Relaxed structures from a DFT study of interstitial N near the interface of SiO2 on Si(001) (model 2)

They can include metastable forms and reference structures, such as a clean host or a free molecule. Learned potentials proposed many of the starting structures, and made any amorphous part.

A periodic cell (H6NO84Si167, charge +1), relaxed in r2SCAN:
258
Lattice="12.1738 0 0 0 12.1738 0 0.0833 -0.0539 29.9199" pbc="T T T"
H 12.124 8.189 0.076
Si 9.072 6.942 0.23
Si 7.01 10.731 0.533
Si 4.101 5.222 0.708
O 7.853 7.927 0.671
Si 0.933 0.388 0.833
O 8.604 5.574 0.959
Si 10.059 2.99 1.09
O 3.858 6.778 1.074
Si 11.169 7.742 1.104
H 3.523 1.202 1.155
Si 4.907 1.735 1.244
Si 0.025 4.069 1.236
O 2.046 11.402 1.15
Si 10.904 11.621 1.257
Si 7.312 8.832 1.944
O 2.993 9.079 1.894
Si 6.15 0.028 2.219
Si 8.738 4.567 2.241
Si 1.138 2.309 2.311
Si 4.734 3.729 2.4
Si 3.543 7.63 2.426
Si 9.925 1.13 2.482
Si 12.059 6.047 2.469
Si 10.993 9.639 2.472
Si 2.518 10.542 2.457
Si 6.745 4.241 3.545
Si 5.596 7.973 3.51
Si 7.938 0.633 3.635
Si 9.033 9.166 3.623
Si 4.362 11.466 3.619
Si 2.959 2.97 3.698
Si 1.801 6.648 3.708
Si 10.282 5.432 3.827
Si 0.642 10.197 3.827
Si 11.651 1.785 3.879
Si 6.142 6.098 4.897
Si 3.691 1.128 4.981
Si 7.321 2.445 4.994
Si 9.648 7.326 5.043
Si 4.951 9.684 5.018
Si 8.503 10.969 5.018
Si 2.403 4.811 5.054
Si 0.065 12.078 5.125
Si 10.987 3.63 5.159
Si 1.233 8.404 5.165
Si 4.306 5.448 6.306
Si 1.911 0.526 6.416
Si 5.503 1.788 6.352
Si 9.129 3.003 6.42
Si 7.871 6.675 6.401
Si 11.517 7.856 6.427
Si 3.116 9.062 6.398
Si 6.719 10.329 6.404
Si 10.357 11.504 6.392
Si 0.635 4.238 6.485
Si 9.768 1.158 7.741
Si 4.902 3.623 7.705
Si 3.699 7.242 7.739
Si 6.108 12.144 7.746
Si 1.277 2.364 7.762
Si 8.523 4.844 7.755
Si 12.167 6.058 7.809
Si 7.303 8.502 7.764
Si 10.965 9.697 7.772
Si 2.503 10.885 7.771
Si 7.959 0.541 9.083
Si 11.613 1.735 9.099
Si 3.096 2.991 9.107
Si 6.709 4.218 9.105
Si 10.347 5.427 9.141
Si 1.858 6.677 9.115
Si 5.483 7.896 9.12
Si 9.142 9.082 9.112
Si 0.649 10.296 9.108
Si 4.304 11.521 9.134
Si 7.327 2.349 10.419
Si 10.98 3.557 10.434
Si 2.487 4.832 10.438
Si 6.121 6.074 10.444
Si 3.694 1.164 10.497
Si 9.771 7.283 10.477
Si 1.263 8.499 10.498
Si 4.884 9.708 10.514
Si 8.561 10.909 10.467
Si 0.053 12.099 10.498
Si 5.548 1.737 11.827
Si 9.151 2.922 11.772
Si 0.641 4.193 11.755
Si 4.316 5.446 11.799
Si 7.936 6.71 11.806
Si 11.59 7.913 11.847
Si 6.736 10.343 11.82
Si 10.4 11.456 11.848
Si 1.882 0.511 11.882
Si 3.06 9.107 11.901
Si 8.512 4.791 13.021
Si 1.312 2.417 13.132
Si 5.006 3.615 13.104
Si 12.208 6.024 13.081
Si 9.716 1.092 13.163
Si 3.689 7.236 13.185
Si 7.381 8.569 13.178
Si 11.019 9.693 13.324
Si 6.097 12.097 13.251
Si 2.457 10.888 13.361
Si 11.616 1.723 14.413
Si 3.222 2.972 14.425
Si 10.284 5.514 14.355
Si 6.806 4.24 14.513
Si 1.817 6.57 14.475
Si 5.559 7.916 14.465
Si 7.916 0.502 14.62
Si 9.148 9.152 14.67
Si 4.332 11.439 14.709
Si 0.634 10.278 14.796
Si 10.751 3.581 15.485
Si 2.699 4.808 15.753
Si 6.412 6.183 15.771
Si 9.414 7.118 15.837
Si 3.815 1.231 15.896
Si 7.564 2.467 15.876
Si 12.191 0.126 16.029
Si 1.169 8.227 15.999
Si 4.904 9.525 16.06
Si 8.505 10.937 16.158
O 7.912 6.626 16.414
Si 4.35 6.032 16.987
Si 1.827 1.207 17.146
Si 5.668 1.989 17.221
N 10.641 3.527 17.198
Si 11.405 7.315 17.154
Si 3.267 8.191 17.232
Si 10.15 0.15 17.289
Si 6.739 9.928 17.534
Si 9.324 2.424 17.55
Si 1.74 3.562 17.565
O 11.732 5.921 17.953
O 5.312 3.28 18.14
Si 11.834 4.314 18.192
O 6.152 0.839 18.254
O 11.198 8.467 18.279
H 2.046 0.562 18.461
Si 4.318 4.449 18.679
O 2.809 3.829 18.815
O 3.104 8.566 18.82
O 8.771 2.858 19.019
Si 6.028 11.589 19.016
O 8.825 7.77 19.299
Si 7.271 8.333 19.31
O 9.623 10.205 19.406
O 6.232 7.078 19.461
Si 10.15 8.693 19.48
Si 10.414 11.619 19.482
O 4.513 11.427 19.581
O 11.632 3.945 19.744
O 11.972 11.528 19.962
O 4.829 4.949 20.127
O 7.052 11.606 20.268
Si 2.939 8.369 20.42
H 7.103 9.125 20.547
O 9.581 0.248 20.612
Si 8.606 3 20.634
O 2.289 0.06 20.709
Si 5.345 6.392 20.658
O 1.43 7.893 20.744
O 10.965 8.6 20.841
Si 3.611 11.318 20.924
O 0.253 1.714 20.997
O 4.056 7.325 20.964
Si 0.712 0.165 21.054
Si 11.592 3.088 21.119
O 7.971 4.423 21.05
O 3.161 9.786 21.148
Si 8.06 0.262 21.211
O 7.636 1.826 21.173
O 10.025 2.847 21.395
Si 0.072 8.017 21.62
O 11.75 6.526 21.943
O 6.244 6.118 21.979
O 4.489 11.759 22.196
O 12.2 3.953 22.321
Si 7.194 4.87 22.416
O 0.515 11.667 22.499
H 8.021 11.895 22.566
O 6.343 3.598 22.925
O 0.305 9.013 22.874
Si 11.995 5.383 23.034
Si 12.221 10.489 23.497
O 8.224 5.271 23.601
Si 4.574 -0.003 23.758
O 4.935 1.56 23.791
O 1.167 5.802 23.79
O 10.647 10.749 23.769
O 10.786 5.383 24.086
Si 6.028 2.658 24.199
O 3.135 11.906 24.436
Si 9.394 4.825 24.642
O 5.699 11.339 24.552
O 9.526 3.211 24.747
O 7.317 1.873 24.804
O 8.188 10.611 24.802
O 0.914 10.595 24.866
O 5.63 6.269 25.033
O 6.312 8.828 24.956
Si 9.699 11.102 25.034
O 3.227 5.201 25.11
O 9.63 0.549 25.216
O 5.412 3.647 25.309
Si 1.642 5.384 25.259
Si 6.696 10.353 25.335
Si 8.812 1.935 25.438
Si 2.352 10.998 25.506
O 0.948 3.954 25.631
Si 4.721 5.061 25.623
Si 6.023 7.572 25.916
O 3.232 9.693 25.887
O 9.151 5.478 26.103
O 10.318 10.209 26.227
O 1.251 6.593 26.262
O 2.883 2.423 26.584
Si 1.352 2.891 26.794
O 7.334 7.257 26.81
O 0.415 1.544 26.852
O 4.795 7.903 26.911
O 2.14 11.764 26.909
O 8.737 2.225 27.025
O 6.612 10.529 26.961
H 3.601 2.625 27.194
O 4.705 5.191 27.236
Si 8.249 6.029 27.322
Si 3.681 8.995 27.288
O 11.989 8.487 27.518
Si 1.065 7.422 27.64
Si 11.114 9.869 27.581
Si 0.887 0.223 27.7
O 7.295 4.805 27.814
O 12.006 11.189 27.894
O 2.393 8.298 27.969
O 5.414 2.913 28.131
O 1.134 3.695 28.163
Si 5.767 4.5 28.225
O 5.486 0.287 28.276
O 4.379 10.052 28.314
Si 5.797 10.856 28.35
O 9.274 0.143 28.495
Si 8.861 1.711 28.536
O 9.158 6.581 28.547
O 0.912 6.274 28.794
O 9.976 9.774 28.757
Si 5.853 1.657 29.066
O 1.268 0.742 29.19
O 7.449 1.799 29.314
Si 1.313 4.774 29.328
O 9.868 2.635 29.401
Si 9.375 11.082 29.581
O 5.517 5.091 29.699
O 2.886 4.693 29.779

A periodic cell (H6NO84Si167, net moment 1 μB), relaxed in r2SCAN:
258
Lattice="12.1738 0 0 0 12.1738 0 0.0833 -0.0539 29.9199" pbc="T T T"
H 12.149 8.185 0.062
Si 9.084 6.938 0.193
Si 7.031 10.736 0.542
Si 4.131 5.249 0.679
O 7.871 7.918 0.67
Si 0.95 0.394 0.825
O 8.636 5.558 0.911
H 3.544 1.228 1.135
Si 10.076 2.997 1.096
O 3.908 6.803 1.071
Si 11.183 7.748 1.087
Si 4.931 1.755 1.23
Si 0.04 4.085 1.228
O 2.063 11.415 1.156
Si 10.922 11.63 1.262
Si 7.337 8.832 1.944
O 3.012 9.098 1.897
Si 6.163 0.045 2.221
Si 8.756 4.589 2.229
Si 1.153 2.325 2.303
Si 4.757 3.755 2.378
Si 3.569 7.649 2.428
Si 9.941 1.139 2.487
Si 12.077 6.064 2.463
Si 11.015 9.644 2.471
Si 2.534 10.559 2.469
Si 6.762 4.276 3.535
Si 5.613 8.001 3.522
Si 7.949 0.655 3.641
Si 9.053 9.183 3.627
Si 4.373 11.494 3.63
Si 2.976 3.001 3.687
Si 1.819 6.673 3.709
Si 10.295 5.458 3.821
Si 0.657 10.214 3.84
Si 11.667 1.804 3.88
Si 6.157 6.126 4.905
Si 3.699 1.163 4.987
Si 7.335 2.481 4.988
Si 4.965 9.715 5.034
Si 8.514 10.99 5.027
Si 2.417 4.837 5.058
Si 9.667 7.348 5.052
Si 0.069 12.101 5.139
Si 10.996 3.654 5.158
Si 1.251 8.424 5.183
Si 5.516 1.839 6.35
Si 4.319 5.48 6.315
Si 1.915 0.561 6.429
Si 9.137 3.033 6.427
Si 7.886 6.701 6.413
Si 11.528 7.884 6.447
Si 3.133 9.09 6.425
Si 6.731 10.362 6.423
Si 10.356 11.537 6.417
Si 0.641 4.269 6.489
Si 6.128 0.031 7.743
Si 4.916 3.664 7.723
Si 9.763 1.198 7.77
Si 1.276 2.401 7.78
Si 8.533 4.87 7.771
Si 12.171 6.082 7.83
Si 3.719 7.265 7.767
Si 7.312 8.527 7.779
Si 10.963 9.727 7.797
Si 2.506 10.922 7.79
Si 7.948 0.601 9.129
Si 11.607 1.785 9.127
Si 3.099 3.047 9.117
Si 6.724 4.25 9.136
Si 1.864 6.708 9.132
Si 9.136 9.114 9.143
Si 0.643 10.336 9.136
Si 4.324 11.595 9.118
Si 10.348 5.452 9.168
Si 5.513 7.903 9.157
Si 3.698 1.225 10.501
Si 7.325 2.408 10.496
Si 10.97 3.595 10.49
Si 2.479 4.872 10.473
Si 6.165 6.083 10.515
Si 9.755 7.303 10.505
Si 1.25 8.526 10.515
Si 4.915 9.777 10.466
Si 8.554 10.953 10.493
Si 0.043 12.151 10.528
Si 0.635 4.249 11.804
Si 4.316 5.486 11.828
Si 3.087 9.223 11.82
Si 6.727 10.368 11.841
Si 1.883 0.609 11.884
Si 5.51 1.811 11.886
Si 9.15 2.97 11.862
Si 7.989 6.684 11.915
Si 11.57 7.911 11.868
Si 10.38 11.513 11.882
Si 3.769 7.398 13.083
Si 9.705 1.126 13.246
Si 1.258 2.463 13.192
Si 4.933 3.672 13.218
Si 8.641 4.807 13.229
Si 12.174 6.052 13.164
Si 7.398 8.593 13.206
Si 11.005 9.716 13.3
Si 2.459 10.969 13.305
Si 6.054 12.127 13.259
Si 1.882 6.824 14.295
Si 11.595 1.762 14.484
Si 5.57 7.97 14.504
Si 7.857 0.495 14.64
Si 3.091 3.079 14.558
Si 6.791 4.271 14.566
Si 10.492 5.326 14.69
Si 9.174 9.138 14.68
Si 0.63 10.369 14.7
Si 4.275 11.51 14.721
Si 2.744 5.156 15.624
Si 6.437 6.231 15.832
Si 7.322 2.415 15.9
Si 9.492 7.112 15.874
Si 1.222 8.426 15.904
Si 12.121 0.074 16.013
Si 3.626 1.249 15.968
Si 11.003 3.375 16.049
Si 4.88 9.593 16.088
Si 8.472 10.911 16.166
O 7.953 6.677 16.443
Si 0.685 5.152 16.659
Si 4.343 6.122 17.035
N 0.209 3.585 17.136
Si 11.515 7.552 17.118
Si 5.473 1.949 17.242
Si 10.073 0.154 17.282
Si 1.77 0.78 17.34
Si 9.233 2.461 17.271
Si 3.242 8.274 17.26
Si 6.723 9.919 17.565
O 0.1 6.218 17.762
O 5.049 3.231 18.154
H 2.156 11.828 18.222
O 6.045 0.832 18.271
Si 1.2 2.84 18.345
O 11.228 8.504 18.396
O 2.51 3.809 18.63
Si 4.037 4.417 18.596
O 9.029 3.25 18.716
O 2.994 8.585 18.86
Si 6.02 11.589 19.044
O 8.794 7.777 19.348
Si 7.214 8.27 19.326
O 6.206 6.974 19.472
O 9.623 10.204 19.476
Si 10.402 11.627 19.484
Si 10.128 8.686 19.555
O 4.513 11.386 19.624
O 0.366 2.827 19.731
O 11.981 11.568 19.911
O 4.552 4.916 20.059
Si 8.824 3.182 20.323
O 7.056 11.676 20.293
Si 2.902 8.36 20.464
Si 5.241 6.281 20.612
H 6.988 9.06 20.561
O 9.628 0.225 20.681
O 7.79 1.99 20.666
O 2.272 0.022 20.774
O 1.398 7.935 20.872
O 10.908 8.532 20.944
O 10.256 2.941 21.032
O 8.155 4.502 20.987
O 4.025 7.297 20.962
Si 3.615 11.288 20.962
Si 8.073 0.461 21.097
Si 11.844 2.714 21.18
O 3.205 9.753 21.208
Si 0.705 12.059 21.185
Si 12.172 7.854 21.68
O 0.093 1.264 21.755
O 11.761 6.301 21.759
O 6.141 5.881 21.907
O 4.506 11.757 22.217
O 0.178 3.798 22.252
Si 7.247 4.758 22.319
O 0.665 10.958 22.341
H 7.908 0.247 22.537
O 6.546 3.372 22.801
Si 12.01 5.221 22.917
O 0.081 8.582 23.138
O 8.167 5.24 23.574
Si 12.204 10.148 23.567
O 1.113 5.743 23.737
Si 4.551 -0.01 23.775
O 4.903 1.558 23.812
O 10.694 10.699 23.793
O 10.76 5.228 23.926
Si 6.069 2.607 24.146
O 3.098 11.857 24.415
Si 9.37 4.772 24.569
O 5.679 11.365 24.598
O 9.46 3.155 24.686
O 8.184 10.617 24.768
O 7.277 1.797 24.882
O 0.941 10.397 24.892
O 3.21 5.191 25.035
O 5.579 6.336 24.974
O 6.295 8.859 24.952
Si 9.706 11.071 25.023
O 5.468 3.724 25.134
O 9.643 0.517 25.211
Si 1.625 5.377 25.207
Si 6.7 10.374 25.339
Si 8.802 1.888 25.439
Si 4.717 5.083 25.527
Si 2.359 10.919 25.495
O 0.947 3.955 25.637
Si 6.034 7.586 25.892
O 3.309 9.67 25.891
O 9.196 5.449 26.038
O 1.262 6.608 26.201
O 10.284 10.168 26.233
O 2.908 2.416 26.539
O 7.382 7.237 26.712
O 0.445 1.535 26.836
Si 1.38 2.882 26.781
O 2.124 11.712 26.881
O 8.796 2.219 27.019
O 4.861 7.894 26.961
O 6.645 10.533 26.97
H 3.628 2.618 27.147
O 4.708 5.154 27.144
Si 8.281 6.011 27.254
Si 3.725 8.977 27.304
O 12.006 8.487 27.5
Si 1.08 7.415 27.596
Si 11.112 9.857 27.576
Si 0.894 0.204 27.68
O 7.301 4.803 27.738
O 2.417 8.276 27.944
O 11.986 11.194 27.864
O 5.432 2.907 28.084
O 1.189 3.663 28.167
Si 5.772 4.5 28.156
O 5.5 0.286 28.275
O 4.404 10.048 28.328
Si 5.823 10.857 28.359
O 9.289 0.139 28.501
Si 8.888 1.71 28.535
O 9.156 6.576 28.503
O 0.91 6.255 28.734
O 9.992 9.767 28.77
Si 5.869 1.667 29.046
O 1.286 0.713 29.17
O 7.465 1.814 29.288
Si 1.327 4.774 29.31
O 9.889 2.635 29.405
O 5.514 5.113 29.621
Si 9.393 11.082 29.592
O 2.896 4.738 29.772

A periodic cell (H6NO84Si167, charge -1), relaxed in r2SCAN:
258
Lattice="12.1738 0 0 0 12.1738 0 0.0833 -0.0539 29.9199" pbc="T T T"
H 12.126 8.181 0.043
Si 9.063 6.953 0.2
Si 7.017 10.746 0.544
Si 4.099 5.251 0.681
O 7.85 7.938 0.662
Si 0.937 0.408 0.813
O 8.605 5.578 0.919
H 3.524 1.235 1.138
Si 10.044 3.005 1.074
O 3.871 6.809 1.053
Si 11.165 7.758 1.078
O 2.05 11.426 1.137
Si 4.91 1.762 1.226
Si 0.008 4.089 1.219
Si 10.909 11.645 1.249
Si 7.318 8.848 1.942
O 2.993 9.111 1.877
Si 6.149 0.059 2.215
Si 8.734 4.596 2.226
Si 1.134 2.337 2.29
Si 4.738 3.764 2.374
Si 12.056 6.072 2.449
Si 3.545 7.661 2.409
Si 9.922 1.153 2.47
Si 10.999 9.659 2.454
Si 2.518 10.573 2.452
Si 6.743 4.289 3.528
Si 5.591 8.014 3.501
Si 7.934 0.674 3.629
Si 9.038 9.202 3.613
Si 4.355 11.509 3.612
Si 2.955 3.015 3.675
Si 1.797 6.688 3.692
Si 10.276 5.471 3.81
Si 0.638 10.236 3.819
Si 11.646 1.822 3.865
Si 6.139 6.146 4.887
Si 3.685 1.18 4.968
Si 7.32 2.496 4.979
Si 2.397 4.854 5.04
Si 9.649 7.367 5.035
Si 4.947 9.73 5.01
Si 8.502 11.011 5.009
Si 10.981 3.671 5.146
Si 0.055 12.121 5.122
Si 1.228 8.447 5.157
Si 5.498 1.854 6.335
Si 4.299 5.503 6.29
Si 1.903 0.588 6.407
Si 9.123 3.057 6.415
Si 7.867 6.728 6.394
Si 11.509 7.912 6.425
Si 3.108 9.118 6.39
Si 6.714 10.383 6.393
Si 10.342 11.564 6.399
Si 0.624 4.292 6.476
Si 6.113 0.04 7.723
Si 4.897 3.688 7.695
Si 8.516 4.9 7.75
Si 3.69 7.297 7.723
Si 9.751 1.222 7.757
Si 1.261 2.424 7.763
Si 12.155 6.115 7.805
Si 7.298 8.561 7.756
Si 10.949 9.757 7.776
Si 2.5 10.951 7.761
Si 7.933 0.611 9.103
Si 11.596 1.813 9.116
Si 3.085 3.076 9.094
Si 6.702 4.277 9.103
Si 10.331 5.496 9.141
Si 1.849 6.748 9.103
Si 5.476 7.948 9.102
Si 9.121 9.155 9.125
Si 0.637 10.381 9.098
Si 4.312 11.611 9.106
Si 7.297 2.42 10.448
Si 2.463 4.912 10.439
Si 6.117 6.134 10.439
Si 0.036 0 10.513
Si 3.686 1.25 10.472
Si 10.956 3.642 10.455
Si 9.745 7.35 10.483
Si 1.251 8.585 10.472
Si 4.908 9.792 10.461
Si 8.554 10.987 10.497
Si 9.126 2.984 11.79
Si 0.616 4.313 11.77
Si 4.304 5.523 11.787
Si 7.918 6.747 11.826
Si 11.576 8.005 11.82
Si 3.073 9.25 11.818
Si 6.725 10.388 11.838
Si 1.875 0.652 11.859
Si 5.494 1.831 11.857
Si 10.388 11.546 11.895
Si 1.239 2.521 13.14
Si 8.498 4.839 13.059
Si 12.155 6.154 13.091
Si 3.74 7.406 13.078
Si 6.055 -0.016 13.24
Si 9.74 1.195 13.22
Si 4.914 3.704 13.167
Si 7.415 8.615 13.21
Si 11.022 9.751 13.338
Si 2.47 11.021 13.292
Si 1.858 6.848 14.315
Si 10.3 5.45 14.361
Si 11.595 1.917 14.486
Si 3.06 3.165 14.487
Si 6.766 4.242 14.527
Si 5.56 7.995 14.47
Si 7.897 0.5 14.567
Si 9.205 9.102 14.735
Si 0.668 10.462 14.728
Si 4.272 11.58 14.725
Si 2.569 5.144 15.688
Si 7.358 2.365 15.843
Si 11.078 3.785 15.815
Si 6.36 6.205 15.764
Si 3.578 1.372 15.907
Si 9.406 6.998 15.883
Si 1.36 8.514 15.915
Si 12.127 0.22 15.984
Si 4.92 9.638 16.068
Si 8.539 10.945 16.108
O 7.852 6.628 16.414
O 12.188 8.081 16.754
Si 0.605 4.862 16.957
Si 4.294 6.144 16.978
Si 5.473 2.014 17.112
Si 10.09 0.197 17.224
N 10.17 3.626 17.208
Si 1.704 1.109 17.299
Si 11.34 6.789 17.315
Si 3.327 8.315 17.285
Si 9.084 2.42 17.48
Si 6.774 10.039 17.499
O 5.364 3.433 17.909
H 2.119 0.086 18.294
O 5.738 0.905 18.263
Si 1.423 3.246 18.425
Si 4.332 4.479 18.577
O 10.538 9.761 18.729
O 2.941 3.705 18.835
O 11.002 7.114 18.881
O 3.064 8.56 18.904
O 8.396 2.518 18.989
Si 5.978 11.663 18.969
Si 10.66 11.321 19.203
Si 7.162 8.53 19.384
O 6.267 7.157 19.466
Si 10.301 8.399 19.561
O 4.559 11.234 19.643
O 8.714 8.139 19.684
O 12.169 11.589 19.785
O 0.706 3.129 19.872
O 4.938 4.923 20.015
O 7.047 11.859 20.16
Si 8.828 2.787 20.517
Si 2.984 8.296 20.503
H 6.699 9.33 20.545
O 9.651 11.598 20.458
O 10.429 2.828 20.604
Si 5.425 6.341 20.602
O 2.38 -0.031 20.833
O 1.485 7.841 20.917
O 4.108 7.22 20.987
O 11.045 8.65 20.972
Si 3.693 11.201 20.997
Si 11.942 2.758 21.107
O 8.213 4.164 21.123
Si 0.785 12.059 21.12
Si 8.281 12.127 21.148
O 3.256 9.677 21.287
O 8.348 1.547 21.453
O 0.191 1.291 21.637
Si 0.073 7.863 21.712
O 11.734 6.336 21.805
O 6.379 5.955 21.866
O 4.608 11.677 22.242
O 12.121 3.771 22.347
Si 7.277 4.683 22.34
O 0.62 10.987 22.301
H 8.077 11.423 22.411
O 6.367 3.421 22.797
Si 11.947 5.241 22.954
O 0.178 8.594 23.168
Si 12.213 10.168 23.543
O 8.16 5.123 23.636
O 1.113 5.693 23.723
O 4.895 1.522 23.842
O 10.683 10.66 23.784
Si 4.587 12.122 23.787
O 10.742 5.333 24.015
Si 6.038 2.601 24.145
O 3.121 11.819 24.398
Si 9.389 4.744 24.625
O 9.571 3.134 24.727
O 5.703 11.359 24.661
O 7.319 1.835 24.795
O 8.194 10.557 24.82
O 0.925 10.455 24.88
O 3.196 5.146 25.044
O 5.555 6.3 24.973
O 6.277 8.832 24.965
Si 9.713 11.042 25.02
O 9.637 0.488 25.19
O 5.454 3.675 25.198
Si 1.611 5.349 25.2
Si 8.823 1.875 25.409
Si 6.705 10.335 25.376
Si 4.701 5.046 25.542
Si 2.356 10.919 25.488
O 0.918 3.939 25.645
Si 6.009 7.551 25.892
O 3.273 9.648 25.896
O 9.178 5.4 26.095
O 1.256 6.59 26.187
O 10.314 10.169 26.238
O 2.884 2.404 26.537
O 7.351 7.199 26.718
O 0.423 1.514 26.83
Si 1.354 2.864 26.781
O 2.136 11.72 26.874
O 8.751 2.185 26.994
O 4.834 7.87 26.956
O 6.645 10.486 27.007
H 3.603 2.597 27.148
O 4.691 5.15 27.158
Si 8.254 5.987 27.283
Si 3.703 8.957 27.304
O 11.997 8.466 27.496
Si 1.067 7.392 27.585
Si 11.12 9.845 27.584
Si 0.897 0.193 27.677
O 7.281 4.779 27.779
O 2.4 8.25 27.949
O 12.013 11.166 27.886
O 5.399 2.894 28.092
O 1.166 3.636 28.173
Si 5.745 4.485 28.172
O 5.469 0.265 28.27
O 4.384 10.023 28.332
Si 5.801 10.837 28.374
O 9.285 0.133 28.485
Si 8.861 1.698 28.515
O 9.132 6.58 28.514
O 0.883 6.233 28.718
O 9.989 9.763 28.769
Si 5.841 1.647 29.042
O 1.285 0.725 29.16
O 7.439 1.785 29.272
Si 1.301 4.758 29.306
O 9.849 2.642 29.381
O 5.486 5.107 29.631
Si 9.384 11.082 29.582
O 2.87 4.729 29.768
